At the DFT (LDA) level, CsBa2PI2 (P-6m2) (+1.12% shear strain between [0001] and [11-20]) (remark: without LO-TO splitting) shows a highest phonon wavenumber at q = 0 (without LO–TO splitting) of 228 cm-1.
At the DFT (LDA) level, GaS (P6$_3$/mmc, No. 194) shows a density of states within about 0.2 eV of the Fermi energy of 0.273 states/eV per atom, a Fermi-surface average of v$_F$ of 8.541 10⁵ m/s and a ΔE relative to R-3m of 195.2 meV per atom.
According to DFT-PBEsol, Fe$_4$Co$_3$Ni (I4/mmm, No. 139) (remark: doubtful: it includes the strain energy of another functional's geometry) has an enthalpy of formation of 0.01 eV/atom.
According to HSE03, Hf$_4$AlN$_3$ (P6$_3$/mmc, No. 194) has a calculated E$_{gap}$ of 0.00 eV.